DFT results

Cr2TaWN4 in P3m1 by PET-OMat-S (machine-learned potential) → Hill-averaged shear modulus G<sub>H</sub> 38.59 GPa, isotropic Young's modulus in the Voigt–Reuss–Hill (VRH) scheme 109.6 GPa, second-order elastic constant C<sub>11</sub> 320.9 GPa, second-order elastic constant C<sub>12</sub> 210.9 GPa, second-order elastic constant C<sub>13</sub> 165.8 GPa, second-order elastic constant C<sub>33</sub> 345.9 GPa
USrMg<sub>2</sub>O<sub>6</sub> in R-3 by GGA-PBEsol → Hill-averaged shear modulus G<sub>H</sub> 55.34 GPa, isotropic Young's modulus in the Voigt–Reuss–Hill (VRH) scheme 144.2 GPa, second-order elastic constant C<sub>11</sub> 199.2 GPa, second-order elastic constant C<sub>12</sub> 81.34 GPa, second-order elastic constant C<sub>13</sub> 77.41 GPa
BiAuCs<sub>2</sub> in Cmcm by SevenNet-0 (machine-learned potential) → Hill-averaged shear modulus G<sub>H</sub> 3.46 GPa, isotropic Young's modulus in the Voigt–Reuss–Hill (VRH) scheme 9.53 GPa, VRH Poisson's ratio 0.379, longitudinal sound velocity v<sub>l</sub> (polycrystalline) 1.695 km/s, S-wave velocity of the polycrystalline material 0.748 km/s, θ<sub>D</sub> from elastic constants 70.59 K
Ni<sub>4</sub>Fe<sub>3</sub>Cr<sub>2</sub> in C2/m by SevenNet-l3i5 (machine-learned potential) → Hill-averaged shear modulus G<sub>H</sub> 50.89 GPa, isotropic Young's modulus in the Voigt–Reuss–Hill (VRH) scheme 136.7 GPa, VRH Poisson's ratio 0.343, longitudinal sound velocity v<sub>l</sub> (polycrystalline) 5.026 km/s, S-wave velocity of the polycrystalline material 2.455 km/s, θ<sub>D</sub> from elastic constants 368.5 K
Cu<sub>2</sub>Pt<sub>3</sub>Fe<sub>2</sub> in C2/m by MACE-MPA-0 (machine-learned potential) → Hill-averaged shear modulus G<sub>H</sub> 65.11 GPa, isotropic Young's modulus in the Voigt–Reuss–Hill (VRH) scheme 175.1 GPa, VRH Poisson's ratio 0.345, longitudinal sound velocity v<sub>l</sub> (polycrystalline) 4.394 km/s, S-wave velocity of the polycrystalline material 2.140 km/s, θ<sub>D</sub> from elastic constants 298.8 K
PdNiSr<sub>6</sub>Ba<sub>4</sub> in Pmmm by MACE-MPA-0 (machine-learned potential) → Hill-averaged shear modulus G<sub>H</sub> 7.88 GPa, isotropic Young's modulus in the Voigt–Reuss–Hill (VRH) scheme 19.99 GPa, VRH Poisson's ratio 0.268, longitudinal sound velocity v<sub>l</sub> (polycrystalline) 2.675 km/s, S-wave velocity of the polycrystalline material 1.507 km/s, θ<sub>D</sub> from elastic constants 136.0 K
Nb<sub>2</sub>Hf<sub>2</sub>Si<sub>3</sub> in C2/m by PET-MAD-S 1.6 (machine-learned potential) → Hill-averaged shear modulus G<sub>H</sub> 77.42 GPa, isotropic Young's modulus in the Voigt–Reuss–Hill (VRH) scheme 196.7 GPa, VRH Poisson's ratio 0.270, longitudinal sound velocity v<sub>l</sub> (polycrystalline) 5.406 km/s, S-wave velocity of the polycrystalline material 3.033 km/s, θ<sub>D</sub> from elastic constants 385.8 K
Hf4B3C in Pm-3m by PET-OMAD-S (machine-learned potential) → Hill-averaged shear modulus G<sub>H</sub> 113.0 GPa, isotropic Young's modulus in the Voigt–Reuss–Hill (VRH) scheme 282.5 GPa, second-order elastic constant C<sub>11</sub> 421.7 GPa, second-order elastic constant C<sub>12</sub> 71.92 GPa, second-order elastic constant C<sub>44</sub> 83.70 GPa, VRH Poisson's ratio 0.250
Hf2VWC4 in C2/m by SevenNet-0 (machine-learned potential) → Hill-averaged shear modulus G<sub>H</sub> 97.88 GPa, isotropic Young's modulus in the Voigt–Reuss–Hill (VRH) scheme 263.4 GPa, VRH Poisson's ratio 0.346, longitudinal sound velocity v<sub>l</sub> (polycrystalline) 5.883 km/s, S-wave velocity of the polycrystalline material 2.858 km/s, θ<sub>D</sub> from elastic constants 428.8 K
Nb<sub>2</sub>WTaSi<sub>4</sub>P<sub>4</sub> in I4mm by PET-OMat-S (machine-learned potential) → Hill-averaged shear modulus G<sub>H</sub> 116.9 GPa, isotropic Young's modulus in the Voigt–Reuss–Hill (VRH) scheme 286.9 GPa, second-order elastic constant C<sub>11</sub> 366.4 GPa, second-order elastic constant C<sub>12</sub> 53.30 GPa, second-order elastic constant C<sub>13</sub> 85.89 GPa, second-order elastic constant C<sub>33</sub> 399.3 GPa
Cd5HgSe4Te2 in P3m1 by r²SCAN → Hill-averaged shear modulus G<sub>H</sub> 14.09 GPa, isotropic Young's modulus in the Voigt–Reuss–Hill (VRH) scheme 38.42 GPa, second-order elastic constant C<sub>11</sub> 66.93 GPa, second-order elastic constant C<sub>12</sub> 39.70 GPa, second-order elastic constant C<sub>13</sub> 32.93 GPa, second-order elastic constant C<sub>33</sub> 76.53 GPa
In4Al2P3As3 in P3m1, on the lattice of In4Ga2P3As3 by PET-OMAD-S (machine-learned potential) → Hill-averaged shear modulus G<sub>H</sub> 29.55 GPa, isotropic Young's modulus in the Voigt–Reuss–Hill (VRH) scheme 76.72 GPa, second-order elastic constant C<sub>11</sub> 109.0 GPa, second-order elastic constant C<sub>12</sub> 44.13 GPa, second-order elastic constant C<sub>13</sub> 36.11 GPa, second-order elastic constant C<sub>33</sub> 119.3 GPa